Simulation summary

Within rev-vdW-DF2 on r²SCAN+rVV10 geometries, the reaction Sr-O + H2O → Sr-OH + H-O of one molecule with one Sr-O bond in vitreous SrTiO3 (at one 2.41 Å bond picked for a low product, with the attacked Sr bonded to 7 O, and the leaving O to 1 Ti and 3 Sr at angles of 98°, 112° and 116° to the bond) (remark: not checked against measurements; a learned potential made the glass; other bonds change too; the search is unsure in glasses with a metal) is found to have an energy of the molecule beside the bond before it reacts (relative to the free gas and the empty glass) of -0.99 eV.
The reaction B-N + NH3 → B-NH2 + H-N of one molecule with one B-N bond in threefold-coordinated (sp²) amorphous BN (single site chosen for a low-energy TS and product: bond length 1.51 Å, B under attack bound to 3 N, departing N bound to 3 B with angles of 105° and 135° to that bond) was studied in rev-vdW-DF2 on r²SCAN+rVV10 geometries (remark: not checked against measurements; the glass is a bond-switching model; the molecule is no longer intact at the start), where its energy of the molecule beside the bond before it reacts (relative to the free gas and the empty glass) equals -1.11 eV.
Within r²SCAN on r²SCAN+rVV10 geometries, the reaction Si-Si + H2O → Si-OH + H-Si of one molecule with one Si-Si bond in Si-rich a-SiN:H with 13 at.% H (Si52N56H16 model) (scission of a representative 2.58 Å Si–Si bond, attacked end attached to 3 N and 1 Si, leaving end to 3 N and 1 Si at 100°, 117° and 123° relative to the scissile bond) (remark: not checked against measurements; the glass is a bond-switching model) is found to have an energy of the molecule beside the bond before it reacts (relative to the free gas and the empty glass) of 0.45 eV.
The reaction Si-O + NH3 → Si-NH2 + H-O of one molecule with one Si-O bond in SiO2 glass with six Si atoms per OH group (represented by Si36O75H6) (single 1.64 Å bond picked for low TS energy, attacked Si 4-fold coordinated by O, leaving O 2-fold coordinated by Si, bond angle at that O 120°) was studied in r²SCAN+rVV10 (remark: not checked against measurements; the glass is a bond-switching model), where its energy of the molecule beside the bond before it reacts (relative to the free gas and the empty glass) equals -0.59 eV.
Within PBE0-D3(BJ) on r²SCAN+rVV10 geometries, the reaction Si-O + H2O → Si-OH + H-O of one molecule with one Si-O bond in porous organosilicate glass (SiCOH) with two methyl groups to three Si (modelled as Si27C18O45H54) (at one 1.61 Å bond picked for a low transition state, with the attacked Si bonded to 4 O, and the leaving O to 2 Si at an angle of 133° to the bond) (remark: not checked against measurements; the glass is a bond-switching model) is found to have an energy of the molecule beside the bond before it reacts (relative to the free gas and the empty glass) of -0.38 eV.
Within rev-vdW-DF2 on r²SCAN+rVV10 geometries, the reaction Si-O + NH3 → Si-NH2 + H-O of one molecule with one Si-O bond in vitreous Si4O5N2 (site selected as typical, Si–O distance 1.61 Å, first shell of 3 O and 1 N for the attacked Si and 2 Si for the leaving O, Si–O–Si = 131°) (remark: not checked against measurements; a learned potential made the glass) is found to have an energy of the molecule beside the bond before it reacts (relative to the free gas and the empty glass) of 0.27 eV.
Within r²SCAN on r²SCAN+rVV10 geometries, the reaction Si-O + H2O → Si-OH + H-O of one molecule with one Si-O bond in vitreous Al2SiO5 (one reaction site chosen for a low transition state: 1.57 Å bond, attacked Si 4-fold coordinated by O, leaving O linked to 1 Si and 1 Al at 147° from the bond) (remark: not checked against measurements; a learned potential made the glass; other bonds change too; the search is unsure in glasses with a metal) is found to have an energy of the molecule beside the bond before it reacts (relative to the free gas and the empty glass) of -0.79 eV.
The reaction Si-H + HBr → Si-Br + H2 of one molecule with one Si-H bond in a-SiN:H ([H] = 20 at.%, cell composition Si44N62H26) (one bond (r = 1.48 Å) selected for low ETS, attacked Si with r(Si–H) = 1.48 Å and r(Si–N) = 1.74/1.75/1.78 Å, leaving H CN = 1 (Si)) was studied in r²SCAN on r²SCAN+rVV10 geometries (remark: not checked against measurements; the glass is a bond-switching model), where its energy of the molecule beside the bond before it reacts (relative to the free gas and the empty glass) equals -0.39 eV.
Within rev-vdW-DF2 on r²SCAN+rVV10 geometries, the reaction Si-O + H2O → Si-OH + H-O of one molecule with one Si-O bond in densified amorphous SiO2 (at one 1.62 Å bond picked for a low transition state, with the attacked Si bonded to 4 O, and the leaving O to 2 Si at an angle of 138° to the bond) (remark: not checked against measurements; the glass is a bond-switching model) is found to have an energy of the molecule beside the bond before it reacts (relative to the free gas and the empty glass) of -0.29 eV.
Within r²SCAN+rVV10, the reaction Si-H + H2O → Si-OH + H2 of one molecule with one Si-H bond in a-SiCN:H with 39 at.% H (modeled as Si36N22C28H54) (for cleavage of one typical Si–H bond of length 1.49 Å, Si center bound to 1 H, 1 N and 2 C, departing H bound to 1 Si) (remark: not checked against measurements; the glass is a bond-switching model) is found to have an energy of the molecule beside the bond before it reacts (relative to the free gas and the empty glass) of -0.66 eV.
The reaction Si-O + HBr → Si-Br + H-O of one molecule with one Si-O bond in organosilicate glass (SiCOH) with one methyl group to each Si (modelled as Si22C22O33H66) (at one 1.63 Å bond picked as typical, with the attacked Si bonded to 3 O and 1 C, and the leaving O to 2 Si at an angle of 130° to the bond) was studied in rev-vdW-DF2 on r²SCAN+rVV10 geometries (remark: not checked against measurements; the glass is a bond-switching model), where its energy of the molecule beside the bond before it reacts (relative to the free gas and the empty glass) equals -0.25 eV.
Within r²SCAN on r²SCAN+rVV10 geometries, the reaction P=O + H2O → P(OH)-OH of one molecule with one P=O bond in phosphosilicate glass with one P to eight Si (modelled as Si32P4O74) (at one 1.45 Å bond picked as typical, with the attacked P bonded to O at 1.45, O at 1.55, O at 1.55 and O at 1.59 Å, and the double bond's O to 1 P) (remark: not checked against measurements; the glass is a bond-switching model) is found to have an energy of the molecule beside the bond before it reacts (relative to the free gas and the empty glass) of -0.38 eV.
The reaction Ta-N + H2O → Ta-OH + H-N of one molecule with one Ta-N bond in vitreous Ta3N5 (reaction at one typical 2.09 Å bond, where the attacked Ta has 5 N ligands and the departing N binds 4 Ta at 97°, 99° and 148° to that bond) was studied in r²SCAN+rVV10 (remark: not checked against measurements; a learned potential made the glass; other bonds change too; the search is unsure in glasses with a metal), where its energy of the molecule beside the bond before it reacts (relative to the free gas and the empty glass) equals -0.60 eV.
Within r²SCAN on r²SCAN+rVV10 geometries, the reaction Si-N + H2 → Si-H + H-N of one molecule with one Si-N bond in amorphous Si2N2O (at one 1.77 Å bond picked for a low transition state, with the attacked Si bonded to 4 N, and the leaving N to 3 Si at angles of 120° and 132° to the bond) (remark: not checked against measurements; a learned potential made the glass) is found to have an energy of the molecule beside the bond before it reacts (relative to the free gas and the empty glass) of 0.65 eV.
The reaction Si-C + HF → Si-F + H-C of one molecule with one Si-C bond in Si32C16O48H32 model of organosilicate glass (SiCOH) in which one bridge in four is CH2 (at a typical Si–C linkage of 1.86 Å, target Si bonded to 2 O and 2 C, leaving C to 2 H and 2 Si, with Si–C–X angles of 108°, 110° and 118°) was studied in PBE0-D3(BJ) on r²SCAN+rVV10 geometries (remark: not checked against measurements; the glass is a bond-switching model), where its energy of the molecule beside the bond before it reacts (relative to the free gas and the empty glass) equals -0.47 eV.
Within rev-vdW-DF2 on r²SCAN+rVV10 geometries, the reaction Si-H + H2O → Si-OH + H2 of one molecule with one Si-H bond in hydrogenated amorphous silicon carbide (SiC:H) with 42% H (modelled as Si40C44H60) (at one 1.48 Å bond picked as typical, with the attacked Si bonded to H at 1.48, C at 1.87, C at 1.89 and C at 1.90 Å, and the leaving H to 1 Si) (remark: not checked against measurements; the glass is a bond-switching model) is found to have an energy of the molecule beside the bond before it reacts (relative to the free gas and the empty glass) of -0.26 eV.
Within PBE0-D3(BJ) on r²SCAN+rVV10 geometries, the reaction Si-O + HF → Si-F + H-O of one molecule with one Si-O bond in SiOₓ glass (x = 1.5, simulated as Si44O66) (for a representative 1.63 Å Si–O bond, attacked Si coordinated by 3 O and 1 Si, leaving O by 2 Si, Si–O–Si angle 137°) (remark: not checked against measurements; the glass is a bond-switching model) is found to have an energy of the molecule beside the bond before it reacts (relative to the free gas and the empty glass) of -0.45 eV.
Within r²SCAN+rVV10, the reaction Ga-O + H2O → Ga-OH + H-O of one molecule with one Ga-O bond in vitreous Ga2O3 (scission of a representative 1.84 Å bond, with 4 O around the attacked gallium and 3 Ga around the leaving oxygen, whose other bonds lie 114° and 114° from it) (remark: not checked against measurements; a learned potential made the glass; other bonds change too; the search is unsure in glasses with a metal) is found to have an energy of the molecule beside the bond before it reacts (relative to the free gas and the empty glass) of 0.35 eV.
The reaction Si-Si + H2O → Si-OH + H-Si of one molecule with one Si-Si bond in hydrogenated amorphous silicon (a-Si:H) containing 10% hydrogen (H12Si108 supercell) (at one 2.45 Å bond picked for a low transition state, with the attacked Si bonded to 1 H and 3 Si, and the leaving Si to 4 Si at angles of 109°, 119° and 122° to the bond) was studied in r²SCAN+rVV10 (remark: not checked against measurements; a learned potential made the glass; some cells of the glass have a lower form), where its energy of the molecule beside the bond before it reacts (relative to the free gas and the empty glass) equals -0.50 eV.
The reaction B-O + HCl → B-Cl + H-O of one molecule with one B-O bond in borophosphosilicate glass (BPSG) with 3 B and 2 P atoms per 14 Si atoms (Si28B6P4O75 cell) (one typical site, d(B–O) = 1.35 Å, ∠B–O–Si = 142°, attacked B coordination 3 O, leaving O coordination 1 B + 1 Si) was studied in PBE0-D3(BJ) on r²SCAN+rVV10 geometries (remark: not checked against measurements; the glass is a bond-switching model), where its energy of the molecule beside the bond before it reacts (relative to the free gas and the empty glass) equals -0.13 eV.
The reaction Al-O + NH3 → Al-NH2 + H-O of one molecule with one Al-O bond in vitreous Al2O3 (reaction at one typical 1.91 Å bond, where the attacked Al has 5 O ligands and the departing O binds 4 Al at 91°, 92° and 156° to that bond) was studied in PBE0-D3(BJ) on r²SCAN+rVV10 geometries (remark: not checked against measurements; a learned potential made the glass; other bonds change too; the search is unsure in glasses with a metal; the starting state may be no true minimum), where its energy of the molecule beside the bond before it reacts (relative to the free gas and the empty glass) equals 0.58 eV.
The reaction As-Se + H2O → As-OH + H-Se of one molecule with one As-Se bond in vitreous As2Se3 (at a typical As–Se–As linkage of 88°, breaking bond 2.5 Å, target As bonded to 3 Se, leaving Se to 2 As) was studied in r²SCAN on r²SCAN+rVV10 geometries (remark: not checked against measurements; a learned potential made the glass), where its energy of the molecule beside the bond before it reacts (relative to the free gas and the empty glass) equals 0.23 eV.
The reaction Si-O + H2O → Si-OH + H-O of one molecule with one Si-O bond in vitreous Zn2SiO4 (one representative site: d(Si–O) = 1.66 Å, attacked Si neighbors 4 O, leaving O neighbors 2 Si + 1 Zn, ∠Si–O–X = 120°, 121° from this bond) was studied in r²SCAN on r²SCAN+rVV10 geometries (remark: not checked against measurements; a learned potential made the glass; other bonds change too; the search is unsure in glasses with a metal; includes a lasting rearrangement of the glass), where its energy of the molecule beside the bond before it reacts (relative to the free gas and the empty glass) equals 0.12 eV.
Within r²SCAN on r²SCAN+rVV10 geometries, the reaction Si-O + H2O → Si-OH + H-O of one molecule with one Si-O bond in organosilicate glass (SiCOH) with one methyl group to three Si (modelled as Si30C10O55H30) (at one 1.62 Å bond picked for a low transition state, with the attacked Si bonded to 4 O, and the leaving O to 2 Si at an angle of 122° to the bond) (remark: not checked against measurements; the glass is a bond-switching model) is found to have an energy of the molecule beside the bond before it reacts (relative to the free gas and the empty glass) of -0.28 eV.